Task: estimate the HSE03 result for the (001) surface of Si6 Ta1 Ti2 (C222) (film thickness 13.1 Å) (remark: doubtful: it includes the strain energy of another functional's geometry).
Answer: specific surface energy 2.2 J m⁻²

Q: What does PET-OMat-S (machine-learned potential) give for the (110) surface of Co1 Fe2 Pd3 (P4/mmm) (film thickness 7.5 Å)?
A: The specific surface energy is 1.8 J m⁻².

Task: estimate the DFT (LDA) result for the (10-10) surface of Ba2Rh (P-3m1) (15.4 Å film).
Answer: specific surface energy 0.7 J m⁻²

Task: estimate the HSEsol result for the (10-10) surface of Ca2 Ga6 La1 (P6/mmm) (film thickness 19.1 Å) (remark: doubtful: it includes the strain energy of another functional's geometry).
Answer: specific surface energy 1.3 J m⁻²

Task: estimate the N12 result for the (010) surface of Cd1 Cu2 In2 Se5 (Cm) (film thickness 6.2 Å) (remark: doubtful: it includes the strain energy of another functional's geometry).
Answer: specific surface energy 0.4 J m⁻²

Task: estimate the DFT (LDA) result for the (100) surface of Al1 Cu1 Ga1 (P4/nmm) (film thickness 22.4 Å) (remark: doubtful: it includes the strain energy of another functional's geometry).
Answer: specific surface energy 1.4 J m⁻²

Task: estimate the DFT-r2SCAN result for the (100) surface of Al1 Au2 Sr2 (Fdd2) (film thickness 10.8 Å).
Answer: specific surface energy 0.7 J m⁻²

Task: estimate the DFT-PBEsol result for the (010) surface of Au4 Bi3 Sn2 (C2/m) (film thickness 6.3 Å).
Answer: specific surface energy 0.6 J m⁻²

Q: What does DFT-PBEsol give for the (001) surface of Al4 Cu7 Ga1 (P-1) (film thickness 19.0 Å)?
A: The specific surface energy is 1.2 J m⁻².

Task: estimate the DFT-r2SCAN result for the (11-20) surface of C1 Sc1 Sn1 Zr1 (P-6m2) (film thickness 6.7 Å).
Answer: specific surface energy 1.8 J m⁻²

Q: What does DFT-r2SCAN give for the (11-20) surface of Cr1 Fr1 Se2 (R3m) (film thickness 5.8 Å)?
A: The specific surface energy is 0.4 J m⁻².

Q: What does DFT-PBEsol give for the (001) surface of Bi2 Ni1 (Pa-3) (film thickness 9.7 Å)?
A: The specific surface energy is 0.4 J m⁻².

Q: What does DFT-HSE06 give for the (100) surface of Au2 Cu1 (Pnma) (film thickness 8.3 Å) (remark: doubtful: it includes the strain energy of another functional's geometry)?
A: The specific surface energy is 1.1 J m⁻².

Q: What does BLYP give for the (100) surface of Al1 Co8 (I4/mmm) (film thickness 11.1 Å) (remark: doubtful: it includes the strain energy of another functional's geometry)?
A: The specific surface energy is 2.3 J m⁻².

Task: estimate the r2SCAN+rVV10 result for the (10-10) surface of Au1 Ni1 Sn6 (R-3) (film thickness 3.7 Å).
Answer: specific surface energy 0.6 J m⁻²

Task: estimate the DFT-HSE06 result for the (100) surface of Mo2 Pt5 Rh2 (C2/m) (film thickness 8.2 Å) (remark: doubtful: it includes the strain energy of another functional's geometry).
Answer: specific surface energy 2.3 J m⁻²

Task: estimate the DFT-PBEsol result for the (0001) surface of Mo3 Rb1 Se3 (P6₃/m) (film thickness 6.7 Å).
Answer: specific surface energy 0.9 J m⁻²

Task: estimate the DFT-r2SCAN result for the (010) surface of C1 Ge1 Si2 (C2/m) (film thickness 8.8 Å) (remark: doubtful: it includes the strain energy of another functional's geometry).
Answer: specific surface energy 1.1 J m⁻²

Q: What does SCAN+rVV10 give for the (010) surface of HfZr2Ti2N5 (Immm) (8.9 Å film) (remark: doubtful: it includes the strain energy of another functional's geometry)?
A: The specific surface energy is 1.8 J m⁻².

Task: estimate the MACE-MPA-0 (machine-learned potential) result for the (110) surface of Ir4 Ru1 Y5 (P4/mmm) (film thickness 9.6 Å).
Answer: specific surface energy 1.3 J m⁻²

Task: estimate the DFT-HSE06 result for the (010) surface of Hf3 N6 Sc2 Y1 (C2/m) (film thickness 14.4 Å) (remark: doubtful: it includes the strain energy of another functional's geometry).
Answer: specific surface energy 3.1 J m⁻²

Q: What does r2SCAN+SOC give for the (101) surface of Pt1 Te1 (P4₂/mmc) (film thickness 6.8 Å) (remark: doubtful: it includes the strain energy of another functional's geometry)?
A: The specific surface energy is 0.5 J m⁻².

Q: What does DFT-r2SCAN give for the (0001) surface of Ta2MoCo9 (P-3m1) (12.4 Å film)?
A: The specific surface energy is 3.0 J m⁻².

Task: estimate the DFT-PBEsol result for the (110) surface of Sr8Ca (I4/mmm) (17.6 Å film).
Answer: specific surface energy 0.4 J m⁻²

Task: estimate the vdW-DF3-opt1 result for the (010) surface of orthorhombic IrSi (film thickness 6.5 Å) (remark: doubtful: it includes the strain energy of another functional's geometry).
Answer: specific surface energy 2.2 J m⁻²

Task: estimate the DFT-r2SCAN result for the (110) surface of Sb2 Sr1 (P2₁/m) (film thickness 9.5 Å).
Answer: specific surface energy 0.5 J m⁻²

Q: What does DFT-HSE06 give for the (100) surface of Rh1 Ru5 Ta6 (C2/m) (film thickness 12.5 Å) (remark: doubtful: it includes the strain energy of another functional's geometry)?
A: The specific surface energy is 3.2 J m⁻².

Q: What does DFT-HSE06 give for the (010) surface of C2 U1 W1 (Pnma) (film thickness 8.0 Å) (remark: doubtful: it includes the strain energy of another functional's geometry)?
A: The specific surface energy is 3.2 J m⁻².

Q: What does HISS+SOC give for the (010) surface of Cd2 Cs2 O1 Se2 (C2/m) (film thickness 6.5 Å) (remark: doubtful: it includes the strain energy of another functional's geometry)?
A: The specific surface energy is 0.4 J m⁻².

Q: What does SevenNet-l3i5 (machine-learned potential) give for the (110) surface of As1 Nb2 Ti1 (I-4) (film thickness 14.4 Å)?
A: The specific surface energy is 1.3 J m⁻².

Task: estimate the DFT-r2SCAN result for the (11-20) surface of C3 Nb3 Ti1 (R3m) (film thickness 7.7 Å).
Answer: specific surface energy 3.2 J m⁻²

Q: What does HISS give for the (110) surface of Nb1 Ta1 Ti3 (C2/m) (film thickness 6.4 Å) (remark: doubtful: it includes the strain energy of another functional's geometry)?
A: The specific surface energy is 2.4 J m⁻².